## AlZnAsS (#160), +1% equibiaxial strain in (10-10)
PBEsol results
volume: 21.3 Å³ per atom